Compound & Symmetry & Case & Method & Result \\
\hline
Ge2Si13As & P1 & close pair & HSE06 & calculated widest DOS gap near the Fermi level E_F 0.249 eV; calculated electronic gap between occupied and empty levels 0.249 eV \\
rhombohedral CoSc7Br12 & R-3 & - & SCAN & calculated widest DOS gap near the Fermi level E_F 1.573 eV; calculated electronic gap between occupied and empty levels 0.289 eV \\
W3MoSe7Te & Pm & neutral Te-on-Se antisite (site 6 of 7), 24-atom cell & HSE06+D3(BJ) & calculated widest DOS gap near the Fermi level E_F 1.357 eV; calculated electronic gap between occupied and empty levels 1.357 eV \\
monoclinic CrBaSeO6 & C2 & - & HSE06 & calculated widest DOS gap near the Fermi level E_F 2.598 eV; calculated electronic gap between occupied and empty levels 2.598 eV; maximum site-projected spin moment 2.026 Bohr magnetons \\
CsKNa2Te2 & P4mm & neutral K vacancy, 24-atom cell & HSE06 & calculated widest DOS gap near the Fermi level E_F 2.662 eV; calculated electronic gap between occupied and empty levels 0.000 eV; net spin magnetic moment per cell 1 Bohr magnetons; maximum site-projected spin moment 0.162 Bohr magnetons \\
monoclinic In2Ag2SeTe3 & C2 & I atom occupying a Te lattice site (site 1 of 2), substituted fraction x = 1/12 & HSE06 & calculated widest DOS gap near the Fermi level E_F 0.821 eV; calculated electronic gap between occupied and empty levels 0.000 eV \\
trigonal CdPb2S3 & P-3m1 & Te atom occupying a S lattice site (next to 3 Cd and 3 Pb), substituted fraction x = 1/27 & HSE06 & calculated widest DOS gap near the Fermi level E_F 1.336 eV; calculated electronic gap between occupied and empty levels 1.336 eV \\
cubic Cd3BeSe4 & P-43m & Tl atom occupying a Cd lattice site, substituted fraction x = 1/12 & r2SCAN+rVV10 & calculated widest DOS gap near the Fermi level E_F 0.797 eV; calculated electronic gap between occupied and empty levels 0.000 eV \\